Simulation summary

We ran HSE on orthorhombic copper tin antimonide CuSnSb (#31) and found that its average DOS within approximately ±0.2 eV of the Fermi level is 0.351 states/eV per atom. We ran MS-PBEl on tetragonal TiIrRuAl$_{6}$ intermetallic (#99) and found that its average DOS within approximately ±0.2 eV of the Fermi level is 0.432 states/eV per atom. When orthorhombic Hf$_{2}$CoSn$_{3}$ intermetallic (#65) is calculated with GGA-PBEsol, the average DOS within approximately ±0.2 eV of the Fermi level is 0.834 states/eV per atom, the isotropic shear modulus μ (Hill approximation) is 31.16 GPa, the E$_{VRH}$ is 84.66 GPa, the Poisson's ratio ν$_{H}$ in the Hill approximation is 0.358, the longitudinal wave velocity of the polycrystalline aggregate is 3.853 km s⁻¹ and the shear sound speed (polycrystalline) is 1.810 km s⁻¹. We ran HSE on cubic Pd$_{7}$Sn intermetallic (#225) and found that its average DOS within approximately ±0.2 eV of the Fermi level is 0.742 states/eV per atom. When Hf3S3Se2Te (P3m1) is calculated with HSE, the average DOS within approximately ±0.2 eV of the Fermi level is 0.102 states/eV per atom. When CaYPt2 (P4/mmm) is calculated with r²SCAN, the average DOS within approximately ±0.2 eV of the Fermi level is 0.411 states/eV per atom and the Fermi velocity averaged over the Fermi surface is 7.285 10⁵ m/s. We ran DFT-LDA on tetragonal HfPd$_{3}$Zn$_{2}$ intermetallic (#123) (keeping the NbPd$_{3}$Zn$_{2}$ lattice) and found that its average DOS within approximately ±0.2 eV of the Fermi level is 0.377 states/eV per atom. We ran GGA-PBEsol on trigonal InAl$_{2}$PBi$_{2}$ (#156) and found that its average DOS within approximately ±0.2 eV of the Fermi level is 0.153 states/eV per atom, its isotropic shear modulus μ (Hill approximation) is 19.64 GPa, its E$_{VRH}$ is 51.82 GPa, its elastic stiffness coefficient c$_{11}$ is 73.74 GPa, its elastic stiffness coefficient c$_{12}$ is 35.81 GPa and its elastic stiffness coefficient c$_{13}$ is 29.64 GPa. When CaGa3Al (I4mm) is calculated with HSE, the average DOS within approximately ±0.2 eV of the Fermi level is 0.170 states/eV per atom. When orthorhombic TiIrRhCu intermetallic (#47) is calculated with r2SCAN+D3(BJ), the average DOS within approximately ±0.2 eV of the Fermi level is 0.831 states/eV per atom, the Fermi velocity averaged over the Fermi surface is 2.967 10⁵ m/s, the intraband plasma frequency ω$_{p}$ (isotropic average) is 4.357 eV and the orientationally averaged ρλ figure of merit is 9.061 10⁻¹⁶ Ω m². When Cr3N2 (R-3m) (-2.4% uniaxial strain along [1-100]) is calculated with GGA-PBEsol, the average DOS within approximately ±0.2 eV of the Fermi level is 0.721 states/eV per atom, the strain-induced change in total energy is 8.052 meV per atom and the σ$_{uniaxial}$ (tensile > 0) is -12.99 GPa. We ran GGA-PBEsol on Sr2Co3O5 (Immm) and found that its average DOS within approximately ±0.2 eV of the Fermi level is 0.886 states/eV per atom, its degree of spin polarisation around E$_{F}$ is -71.55 % and its largest local magnetic moment (spin contribution) is 2.172 Bohr magnetons.